- SrIrAs (P4/nmm): r2SCAN+rVV10 energy of formation -0.7 eV per atom